{"formula": "aqueous conversion of [Co(C2H4NO2)2(H2O)2] (octahedral, quartet, ligand bound by 2 amine N and 2 carboxyl O) to [Co(C2H4NO2)2(H2O)] (trigonal bipyramidal, quartet, ligand bound by 2 amine N and 2 carboxyl O)", "case": "balanced by liquid water; ligand, in any protonation state: glycinate", "xc": "ωB97M-V/SMD//B3LYP-D4 with no outer waters", "remark": "not checked against measurements", "standard Gibbs energy change at 25 °C [kJ/mol]": 7.9}
{"formula": "aqueous conversion of [Ag(NH3)(H2O)3]⁺ (roughly tetrahedral, singlet) to [Ag(NH3)(H2O)2]⁺ (T-shaped, singlet)", "case": "balancing H2O in the liquid state", "xc": "r2SCAN-D4/SMD//B3LYP-D4 with no outer waters", "remark": "not checked against measurements", "standard Gibbs energy change at 25 °C [kJ/mol]": -7.3}